DFT results

formula	system	method	remark	¹⁷O quadrupolar coupling constant C_Q [MHz]
amorphous InGaZnO4 (cooled at 270 K/ps)	O atom (bonded to 3 In and 1 Zn; 2.76 Å from the defect) at interstitial H (charge -1; as H on metal; nearest metals Zn at 1.6 Å, In at 1.9 Å, Zn at 2.9 Å, In at 3.1 Å and Ga at 3.2 Å)	HSE06 on r²SCAN geometries	such values missed their lab check; a learned potential made the glass; usually not the lowest form at this charge	1.37